Calculated properties

| compound | case | functional | remark | result |
|---|---|---|---|---|
| one Pd atom on free-standing monolayer h-BN with a single B vacancy, at 4% biaxial tension | where it lands, in a periodic sheet of 71 atoms | HSE06+rVV10 on r2SCAN+rVV10 geometries | - | highest filled level relative to the vacuum (on the atom's side) -5.63 eV; lowest empty level relative to the vacuum (on the atom's side) -4.01 eV |
| dissociation of adsorbed CH$_{3}$NH into CH$_{3}$N* and H* on Si-terminated Mo$_{5}$Si$_{3}$(110) | - | r2SCAN+rVV10//rev-vdW-DF2 | not checked against measurements | reaction energy (each species adsorbed separately) -0.37 eV |
| an antiparallel bilayer of WS2 on MoS2 in AbA CbC stacking | sites lettered from the bottom, anions in capitals, strained to a common lattice | LDA | not checked against measurements | valence band maximum relative to the vacuum above -5.612 eV; conduction band minimum relative to the vacuum above -4.292 eV |
| Cu$_{2}$O(100) with a bridging OH density of 5.6 nm⁻², as a model of the native oxide on Cu | reaction Ru(EtCp)2 → Ru(EtCp)* + EtCp* (Ru(EtCp)2 = bis(ethylcyclopentadienyl)ruthenium), 1.43 nm² cell, gas at 10 Pa | transition-state theory on optB88-vdW//r2SCAN+rVV10 | r2SCAN+rVV10 missed its lab check on sticking probabilities; the product can fall back, so it assumes a further step that takes 1 s; the saddle may be that of another motion; with estimated vibrations | log10 of the net rate per site in s⁻¹, ignoring competing reactions (150 °C) -34.0; log10 of the net rate per site in s⁻¹, ignoring competing reactions (250 °C) -30.1; log10 of the net rate per site in s⁻¹, ignoring competing reactions (350 °C) -27.5; log10 of the net rate per site in s⁻¹, ignoring competing reactions (450 °C) -25.5 |
| Sc-doped wurtzite GaN with Sc on 25% of cation sites, confined to alternate (0001) planes | stress-free, Ga36Sc12N48 cell, uniform polarization reversal through the layered hexagonal structure | r2SCAN+rVV10 | not checked against measurements | switching barrier 283.9 meV per formula unit; energy of the reversed state relative to the start, with the dopants left in place 0.1 meV per formula unit |
| wet-etch step in which liquid water breaks the SiH$_{2}$-Si bond on a Si(100)-like edge of the H-capped Si10 cage | 3 further explicit waters, in pure water, direct path with no adduct | r2SCAN-D4/SMD//B3LYP-D4 | this method missed its lab check; the change with temperature is unreliable; rough, as its top isn't a saddle | log10 of the Eyring rate per bond in s⁻¹ (80 °C, in pure water) -6.3; log10 of the Eyring rate per bond in s⁻¹ (160 °C, in pure water) -4.3 |
| bare (0001)-oriented slab of hexagonal La$_{2}$O$_{3}$ | surface O atom (bonded to 4 La; 1.1 Å below the adsorbate-free surface's top heavy atom) beside reacted acetic acid (split into C2H3O2 (on La) and H (on O)), coverage 0.83 per nm² | r2SCAN ΔSCF on r2SCAN+rVV10 geometries | its lab check passed, but had no case like this; other products may be lower; a little less sure, as it converged slowly | core-level O 1s binding energy (from the vacuum level of the adsorbate-free surface, calibrated to one measured line) 532.92 eV |
| initially adsorbate-free monoclinic HfO$_{2}$($\bar{1}$11) after uptake of 5.3 HBr per nm² | reaction HBr(g) → HBr(surface, split or whole), 1.31 nm² cell | RPBE//r2SCAN+rVV10 | not checked against measurements; a rebuilt layer, which a real surface needn't reach | mean reaction energy (from zero up to this coverage) -0.74 eV; mean reaction energy (from 3.1 per nm² up to this coverage) -0.24 eV |
| the gas-phase reaction MgCl(SH) → MgCl + SH | - | CCSD(T)//PBE0-D3(BJ) | not checked against measurements | bond dissociation enthalpy at 298 K 343.0 kJ/mol |
| amorphous indium gallium zinc oxide with an atomic ratio of In:Ga:Zn = 5:1:3 | Zn atom (neighbours O at 1.92, 1.93 and 1.94 Å; nearest metal Zn at 2.89 Å; 2.0 Å from the defect) at an O vacancy (charge +1; the missing O was bonded to 2 In and 2 Zn; nearest metals Zn at 2.0 Å, Zn at 2.0 Å, In at 2.5 Å, In at 2.7 Å and Zn at 2.8 Å) | HSE06 on r2SCAN geometries | a learned potential made the glass; it may ionize in a larger cell; this form is never the stable one in HSE06 | net s spin on the atom (in its PAW sphere) 0.021 electrons; net p spin on the atom (in its PAW sphere) 0.027 electrons; net d spin on the atom (in its PAW sphere) 0.013 electrons |
| the transition state for diffusion of N into the Si-terminated C54-TiSi2(111) surface | axes a < b < c, the most weakly bound atom of an adsorbed layer of 4.4 N atoms/nm² (3 per cell), with the others left on the surface, between its most stable site up to 2.15 Å deep and that 2.15 to 4.3 Å deep | rev-vdW-DF2 | the clean surface is partly reconstructed | vibrational frequency of N in the fixed host (lower of two modes across the path) 466 cm⁻¹; vibrational frequency of N in the fixed host (higher of two modes across the path) 766 cm⁻¹ |
| dissociative (e,2e) ionization of gas-phase ZrCl$_{4}$(OH$_{2}$) to H$_{2}$O⁺ and neutral ZrCl$_{4}$ | - | ωB97M-V//ωB97X-D3(BJ) | not checked against measurements | thermochemical threshold energy at 0 K 13.12 eV |